Simulation summary

non-polar orthorhombic (Pbcn) HfO2 with Si on 6.25% of the cation sites and Ti on 6.25% of the cation sites, stress-free, one quasi-random Hf28Si2Ti2O64 cell / HSE06 on r²SCAN+rVV10 geometries (remark: not checked against measurements) / computed bandgap energy (counting any defect levels): 5.00 eV
non-polar Pbcn phase of Hf0.5Zr0.5O2 with 3.12% of the cations replaced by Mg and 6.25% by Ta, cell and ions relaxed to zero stress, single Zr15Hf14Ta2MgO64 SQS cell / HSE06 on r²SCAN+rVV10 geometries (remark: not checked against measurements) / computed bandgap energy (counting any defect levels): 5.80 eV
bilayer of GaSe-type Ga2SSe (Se-Ga-Ga-S from the bottom) on GaS in AbbA CaaC stacking, stacking notation starts at the bottom, capitals mark anions, common in-plane lattice imposed on the layers / rev-vdW-DF2 with spin-orbit coupling (remark: not checked against measurements) / computed bandgap energy: 1.72 eV
polar orthorhombic (Pca21) Hf0.5Zr0.5O2 with Al on 6.25% of the cation sites and P on 6.25% of the cation sites, stress-free, one quasi-random Hf14Zr14Al2P2O64 cell / HSE06 on r²SCAN+rVV10 geometries (remark: not checked against measurements) / computed bandgap energy (counting any defect levels): 5.43 eV
terbium-doped tetragonal ZrO2 (space group P42/nmc) with Tb on 6.25% of its cation sites and compensating vacancies on 1.56% of its O sites, cell and ions relaxed to zero stress, single Zr30Tb2O63 SQS cell / HSE06 on r²SCAN+rVV10 geometries (remark: not checked against measurements; 4f levels left out) / computed bandgap energy (counting any defect levels): 5.64 eV
α-In2Se3-type monolayer of Al2SSe2 (S-Al-Se-Al-Se from the bottom), reversed form, fourfold metal above, in the cell of the polar form with fourfold metal below / PBEsol with spin-orbit coupling (remark: not checked against measurements) / computed bandgap energy: 1.61 eV
polar orthorhombic (Pca21) Hf0.5Zr0.5O2 with Sr on 3.12% of the cation sites and compensating vacancies on 1.56% of the O sites, (111) film at +2% biaxial strain, one quasi-random Zr16Hf15SrO63 cell, lowest unconstrained path found for polarization reversal in 32 formula units / HSE06 on r²SCAN+rVV10 geometries / computed bandgap energy (at the transition state): 5.63 eV
perovskite SrZrO3 with 1 La_Sr and 1 Na_Sr substitutions in 8 formula units, configuration: lowest-energy found, stress: none, space group: Pm / HSE06 on r²SCAN+rVV10 geometries (remark: not checked against measurements) / computed bandgap energy: 5.45 eV
CaTiO3 (perovskite, 8 f.u. cell, 1 Ce in place of Ti), fully relaxed, space group P1 / DD-PBE0 on r²SCAN+rVV10 geometries (remark: not checked against measurements) / computed bandgap energy: 4.10 eV
calcium and tin co-doped zinc blende GaN, 16.7 at.% Ca and 16.7 at.% Sn on the cation sublattice, cell and ions relaxed to zero stress, single Ga32Ca8Sn8N48 SQS cell / r²SCAN+rVV10 (remark: the same calculation in HSE06 missed its lab check) / computed bandgap energy (counting any defect levels): 0.87 eV
bilayer of PtSSe (S-Pt-Se from the bottom) on PtSSe (Se-Pt-S from the bottom) in AcB CbA stacking, registry given bottom first, anions in caps / rev-vdW-DF2 with spin-orbit coupling (remark: not checked against measurements) / computed bandgap energy: 0.79 eV
wurtzite Al0.67Sc0.33N with P on 2.08% of the anion sites, stress-free, one quasi-random Al32Sc16PN47 cell, uniform polarization reversal through the layered hexagonal structure / HSE06 on r²SCAN+rVV10 geometries / computed bandgap energy (at the transition state): 2.41 eV
Sr-deficient perovskite SrZrO3 with 1 Sr-site vacancy and 2 Sr-site Nd per 8 f.u., configuration: lowest-energy found, stress: none, space group: Pm / HSE06 on r²SCAN+rVV10 geometries (remark: not checked against measurements; 4f levels left out) / computed bandgap energy: 5.42 eV
wurtzite Zn0.67Mg0.33O doped with Ti (4.17% of cation sites), charge-compensated by cation vacancies (4.17% of cation sites), cell and ions relaxed to zero stress, single Zn28Mg16Ti2O48 SQS cell / LDA (remark: the same calculation in HSE06 missed its lab check) / computed bandgap energy (counting any defect levels): 1.70 eV
Ca5Ti4O13 [Cmc21] / HSE06 on r²SCAN+rVV10 geometries / computed bandgap energy: 4.01 eV
barium-doped tetragonal Hf0.75Zr0.25O2 (space group P42/nmc) with Ba on 6.25% of its cation sites and compensating vacancies on 3.12% of its O sites, cell and ions relaxed to zero stress, single Hf23Zr7Ba2O62 SQS cell / HSE06 on r²SCAN+rVV10 geometries (remark: not checked against measurements; the tetragonal cell is distorted, and is tetragonal only on average) / computed bandgap energy (counting any defect levels): 5.61 eV
Zn-doped rock-salt CaO (4 Zn replacing Ca in 16 formula units), one SQS realization, zero-stress geometry, s.g. P1 / HSE06 on r²SCAN+rVV10 geometries (remark: not checked against measurements; functionals give different space groups) / computed bandgap energy: 4.69 eV
InS/ZrSe2 bilayer with InS in the GaSe structure on top, antiparallel, AbC AccA stacking, stacking notation starts at the bottom, capitals mark anions, common in-plane lattice imposed on the layers / optB86b-vdW (remark: not checked against measurements) / computed bandgap energy: 0.56 eV
indium and yttrium co-doped AlN, rocksalt phase, at 4.17% and 4.17% of the cation sites, respectively, cell and ions relaxed to zero stress, single Al44In2Y2N48 SQS cell / PBEsol (remark: the same calculation in HSE06 missed its lab check) / computed bandgap energy (counting any defect levels): 3.68 eV
a bilayer of MoSiGeN4 (N-Si-N-Mo-N-Ge-N from the bottom) on MoSi2N4 in AbBcBbA CaAbAaC stacking, sites lettered from the bottom, anions in capitals, strained to a common lattice / rev-vdW-DF2 (remark: not checked against measurements) / computed bandgap energy: 1.40 eV
layered hexagonal (flat-constrained) AlN anion-doped with O on 6.25% of anion sites and charge-compensated by vacancies on 2.08% of cation sites, clamped to the wurtzite phase's (0001) plane at +3% biaxial strain, Al47N45O3 cell / HSE06 on r²SCAN+rVV10 geometries (remark: this method missed its lab check) / computed bandgap energy (counting any defect levels): 4.89 eV
wurtzite AlN with Ga on 4.17% of the cation sites and Lu on 4.17% of the cation sites, stress-free, one quasi-random Al44Ga2Lu2N48 cell, lowest unconstrained path found for polarization reversal in 48 formula units / HSE06 on r²SCAN+rVV10 geometries / computed bandgap energy (at the transition state): 4.82 eV
Ti-doped polar orthorhombic HfO2 (Pca2₁) with Ti on 12.5% of cation sites, (001) film with εxx = εyy = +2% in the film plane, one Hf28Ti4O64 SQS supercell, homogeneous reversal, former spacer layers carrying the polarization afterwards and former polar layers acting as spacers / HSE06 on r²SCAN+rVV10 geometries / computed bandgap energy (at the transition state): 4.66 eV
tetragonal (P42/nmc) Hf0.5Zr0.5O2 with Pr on 6.25% of the cation sites and compensating vacancies on 1.56% of the O sites, stress-free, one quasi-random Hf15Zr15Pr2O63 cell / HSE06 on r²SCAN+rVV10 geometries (remark: not checked against measurements; the tetragonal cell is distorted, and is tetragonal only on average; 4f levels left out) / computed bandgap energy (counting any defect levels): 5.64 eV
strontium-doped tetragonal Hf0.25Zr0.75O2 (space group P42/nmc) with Sr on 6.25% of its cation sites and compensating vacancies on 3.12% of its O sites, cell and ions relaxed to zero stress, single Zr23Hf7Sr2O62 SQS cell / HSE06 (remark: not checked against measurements; the tetragonal cell is distorted, and is tetragonal only on average; nearer to cubic than to tetragonal) / computed bandgap energy (counting any defect levels): 5.63 eV
P21/c Hf0.5Zr0.5O2 with 12.5% of the cations replaced by Y and 6.25% by Mo, cell and ions relaxed to zero stress, single Hf13Zr13Y4Mo2O64 SQS cell / HSE06 on r²SCAN+rVV10 geometries (remark: not checked against measurements) / computed bandgap energy (counting any defect levels): 3.01 eV
(Mg, Hf) co-doped layered hexagonal AlN with 16.7% Mg and 16.7% Hf on the cation sites, layers held flat, epitaxially strained to the (0001) plane of the wurtzite phase at -2% biaxial strain, single Al32Mg8Hf8N48 SQS / LDA (remark: the same calculation in HSE06 missed its lab check) / computed bandgap energy (counting any defect levels): 0.84 eV
wurtzite-type GaN with calcium substituted on 16.7% and silicon on 16.7% of the cation sites, (0001) film, 0% biaxial strain, one Ga32Ca8Si8N48 SQS / LDA (remark: the same calculation in HSE06 missed its lab check) / computed bandgap energy (counting any defect levels): 1.58 eV
polar orthorhombic Hf0.5Zr0.5O2 (space group 29) with cation-site Ca at 6.25% and compensating O vacancies on 3.12% of the O sublattice, (001) epitaxial film, 0% biaxial strain, alloy modeled by one Hf15Zr15Ca2O62 SQS, polarization reversal of 32 formula units along the lowest path found without constraints / HSE06 on r²SCAN+rVV10 geometries / computed bandgap energy (at the transition state): 5.23 eV
rock-salt MgO with 2 Y for Mg and 1 Mg vacancy in 16 formula units, lowest arrangement found, stress-free, space group C2 / HSE06 on r²SCAN+rVV10 geometries (remark: not checked against measurements) / computed bandgap energy: 6.20 eV
wurtzite-type ZnO with calcium substituted on 16.7% of the cation sites, σ = 0, Zn40Ca8O48 SQS (one configuration), homogeneous P reversal, wurtzite → h-BN-like → inverted wurtzite / HSE06 on r²SCAN+rVV10 geometries / computed bandgap energy (at the transition state): 2.96 eV
polar orthorhombic ZrO2 (space group 29) with cation-site Sc at 12.5% and compensating O vacancies on 3.12% of the O sublattice, in-plane lattice fixed to the polar phase's (001) plane at -2% biaxial strain, most stable orientation of this phase, one Zr28Sc4O62 special quasirandom structure / r²SCAN+rVV10 (remark: not checked against measurements) / computed bandgap energy (counting any defect levels): 4.05 eV